Calculated properties

We ran HSE06 on r²SCAN+rVV10 geometries on polar orthorhombic (Pca21) HfO2 with Ba on 3.12% of the cation sites and W on 3.12% of the cation sites (stress-free, one quasi-random Hf30BaWO64 cell, uniform polarization reversal with the polar and spacer layers swapping roles) (remark: not checked against measurements; may be too low, as this method's own top may lie elsewhere) and found that its switching barrier is 28.3 meV per formula unit.
We ran LDA on wurtzite ZnO alloyed with Cd at 8.33% of the cation sites ((0001) epitaxial film, biaxial strain of +2%, alloy modelled by one Zn44Cd4O48 SQS, spatially uniform P reversal passing through hexagonal BN-like layers) (remark: not checked against measurements) and found that its switching barrier is 162.5 meV per formula unit, its energy of the reversed state relative to the start, with the dopants left in place is 0.0 meV per formula unit and its spontaneous polarization (half the charge switched along c) is 77.1 μC/cm².
When Y- and W-codoped o-Hf0.5Zr0.5O2 (Pca2₁), Y at 6.25% and W at 3.12% of the cation sublattice (zero pressure, single Zr15Hf14Y2WO64 SQS realization, uniform (no nucleation or domain walls) switching through the tetragonal phase) is calculated with r²SCAN (remark: not checked against measurements), the switching barrier is 43.9 meV per formula unit, the energy of the reversed state relative to the start, with the dopants left in place is -5.7 meV per formula unit and the spontaneous polarization (half the charge switched along c) is 50.4 μC/cm².
When polar orthorhombic Hf0.5Zr0.5O2 (space group Pca2₁) ((011) film, -2% biaxial strain, Hf16Zr16O64 SQS cell, homogeneous polarization switching via the tetragonal phase) is calculated with PBEsol (remark: not checked against measurements), the switching barrier is 53.2 meV per formula unit and the spontaneous polarization (half the charge switched along c) is 58.4 μC/cm².
When polar orthorhombic (Pca21) HfO2 with Nd on 6.25% of the cation sites and compensating vacancies on 1.56% of the O sites ((001) film at 0% biaxial strain, one quasi-random Hf30Nd2O63 cell, uniform polarization reversal with the polar and spacer layers swapping roles) is calculated with r²SCAN (remark: not checked against measurements), the switching barrier is 43.5 meV per formula unit, the energy of the reversed state relative to the start, with the dopants left in place is 23.8 meV per formula unit and the spontaneous polarization (half the charge switched along c) is 45.9 μC/cm².
When the polar Pca2₁ phase of ZrO2 with 3.12 cat.% Y and Cl on 1.56% of anion sites (zero pressure, single Zr31YO63Cl SQS realization, uniform (no nucleation or domain walls) switching through the tetragonal phase) is calculated with PBEsol (remark: not checked against measurements), the switching barrier is 47.5 meV per formula unit, the energy of the reversed state relative to the start, with the dopants left in place is 5.4 meV per formula unit and the spontaneous polarization (half the charge switched along c) is 53.2 μC/cm².
When the polar Pca2₁ phase of Hf0.5Zr0.5O2 with 12.5 cat.% Ta and N on 6.25% of anion sites (zero pressure, single Hf14Zr14Ta4O60N4 SQS realization, uniform (no nucleation or domain walls) switching through the tetragonal phase) is calculated with HSE06 on r²SCAN+rVV10 geometries (remark: not checked against measurements; the tetragonal structure is distorted), the switching barrier is 62.3 meV per formula unit.
When zinc- and germanium-codoped wurtzite GaN, with 4.17% and 4.17% of cation sites occupied, respectively (zero stress, single Ga44Zn2Ge2N48 SQS, lowest-energy unconstrained switching path found, 48 f.u. reversed) is calculated with HSE06 on r²SCAN+rVV10 geometries (remark: not checked against measurements), the switching barrier is 111.9 meV per formula unit.
We ran r²SCAN+rVV10 on Sr- and Mo-codoped o-HfO2 (Pca2₁), Sr at 6.25% and Mo at 6.25% of the cation sublattice (zero pressure, single Hf28Sr2Mo2O64 SQS realization, uniform (no nucleation or domain walls) switching through the tetragonal phase) (remark: not checked against measurements) and found that its switching barrier is 26.9 meV per formula unit, its energy of the reversed state relative to the start, with the dopants left in place is -12.1 meV per formula unit and its spontaneous polarization (half the charge switched along c) is 51.5 μC/cm².
We ran HSE06 on r²SCAN+rVV10 geometries on wurtzite-type Al0.67Sc0.33N containing 4.17 at.% substitutional phosphorus on an anion basis (stress-free, single Al32Sc16P2N46 special quasirandom structure, collective polarization reversal through the hexagonal-BN-like intermediate) (remark: not checked against measurements) and found that its switching barrier is 152.4 meV per formula unit.
When wurtzite ZnO alloyed with Be at 25% of the cation sites ((0001) epitaxial film, biaxial strain of 0%, alloy modelled by one Zn36Be12O48 SQS, spatially uniform P reversal passing through hexagonal BN-like layers) is calculated with PBEsol (remark: not checked against measurements), the switching barrier is 231.6 meV per formula unit, the energy of the reversed state relative to the start, with the dopants left in place is -2.7 meV per formula unit and the spontaneous polarization (half the charge switched along c) is 92.8 μC/cm².
We ran r²SCAN+rVV10 on polar orthorhombic (Pca21) ZrO2 with La on 6.25% of the cation sites and compensating vacancies on 1.56% of the O sites ((111) film at -3% biaxial strain, one quasi-random Zr30La2O63 cell, uniform polarization reversal with oxygen crossing the cation planes, through Pbcm) (remark: not checked against measurements) and found that its switching barrier is 98.8 meV per formula unit, its energy of the reversed state relative to the start, with the dopants left in place is 13.0 meV per formula unit, its spontaneous polarization (half the charge switched along c) is 62.2 μC/cm² and its spontaneous polarization (normal to the film) is 37.6 μC/cm².
We ran PBEsol on wurtzite Zn0.67Mg0.33O with Ca on 8.33% of the cation sites (stress-free, one quasi-random Zn28Mg16Ca4O48 cell, lowest unconstrained path found for polarization reversal in 48 formula units) (remark: not checked against measurements; its saddle is one of uniform reversal) and found that its switching barrier is 44.8 meV per formula unit.
When Sc-doped polar orthorhombic Hf0.5Zr0.5O2 (Pca2₁) with Sc on 12.5% of cation sites and charge-compensating vacancies on 3.12% of O sites ((111) film with ε_xx = ε_yy = +2% in the film plane, one Hf14Zr14Sc4O62 SQS supercell, homogeneous reversal, former spacer layers carrying the polarization afterwards and former polar layers acting as spacers) is calculated with r²SCAN+rVV10 (remark: not checked against measurements; the polar phase is strongly distorted), the switching barrier is 22.3 meV per formula unit, the energy of the reversed state relative to the start, with the dopants left in place is 14.7 meV per formula unit, the spontaneous polarization (half the charge switched along c) is 34.6 μC/cm² and the spontaneous polarization (normal to the film) is 19.6 μC/cm².
We ran r²SCAN on Sc- and P-codoped o-HfO2 (Pca2₁), Sc at 3.12% and P at 3.12% of the cation sublattice (zero pressure, single Hf30ScPO64 SQS realization, uniform (no nucleation or domain walls) switching through the tetragonal phase) (remark: not checked against measurements; the tetragonal structure is distorted) and found that its switching barrier is 51.7 meV per formula unit, its energy of the reversed state relative to the start, with the dopants left in place is -0.8 meV per formula unit and its spontaneous polarization (half the charge switched along c) is 46.2 μC/cm².
We ran LDA on wurtzite AlN with Be on 4.17% of the cation sites and Ti on 4.17% of the cation sites (stress-free, one quasi-random Al44Be2Ti2N48 cell, lowest unconstrained path found for polarization reversal in 48 formula units) (remark: not checked against measurements) and found that its switching barrier is 84.5 meV per formula unit.